Simulation summary

At the r²SCAN+rVV10 level, the reaction SiMe2(NMe2)2 → SiMe2(NMe2)* + NMe2* (with further changes of bonds; SiMe2(NMe2)2 = bis(dimethylamino)dimethylsilane) on Cu₂O(100) with 5.6 bridging OH/nm² (model of native copper oxide) (slab cell with a surface area of 1.43 nm²) (remark: this method missed its lab check on barriers; the saddle covers only part of the step) shows an activation barrier from the adsorbed state of 1.47 eV and a transition-state energy relative to the separated reactants of 0.40 eV.

At the r²SCAN level, nitrogen at an interstitial site in alpha-quartz silicon dioxide (μ_tot(q = -2) = 1 μB, μ_tot(q = -3) = 0 μB, q = -2 in a metastable atomic configuration) (remark: one charge is never the lowest (negative U); an unsure charge correction; this method missed its lab check) shows a (2-/3-) defect level above the top of the valence band of 4.60 eV and a (2-/3-) defect level below the bottom of the conduction band of 2.01 eV.

According to r²SCAN+rVV10//rev-vdW-DF2, *CH₃C(CH₃)NC(CH₃)NC(CH₂)CH₂ → *CH₃C(CH₂)NC(CH₃)NC(CH₂)CH₂ + *H over Cu(111) (remark: not checked against measurements) has a reaction energy with each species adsorbed separately of -0.19 eV.

At the RPBE//rev-vdW-DF2 level, SiCl₂I₂* → SiClI₂* + Cl* on the Si-terminated NbSi₂(101̄2) surface (remark: only an estimate, as no saddle converged; the reactant is unbound in this method, so this means little) shows an E_TS − E_IS, with the adsorbed reactant as initial state of 0.29 eV.